compound	space group	method	d$_{NN}$(Au–Al) [angstrom]	d$_{NN}$(Au–Ga) [angstrom]
Au$_{3}$GaAl	Pmmn	r2SCAN	2.56	2.65